Calculated properties

A C atom (in C3H9Si; bonded to 3 H and Si; one of 3 alike) of the adsorbed product of the step O-H* + SiMe3Cl → O-SiMe3* + HCl on amorphous SiO2 with 4.1 OH per nm² (coverage 0.69 per nm²) was studied in r2SCAN ΔSCF on r2SCAN+rVV10 geometries (remark: not checked against measurements; one small patch, and a learned potential made the glass; the surface is metastable, as it has a lower form; the product may have lower forms), where its ΔE_B(C 1s) relative to C bound to one Si and 3 H in gaseous (CH3)3SiCl equals -0.38 eV, its initial-state part of the C 1s shift (relative to C bonded to 3 H and Si in gaseous SiMe3Cl) equals 0.20 eV and its final-state (screening) part of the C 1s shift (relative to C bonded to 3 H and Si in gaseous SiMe3Cl) equals -0.58 eV.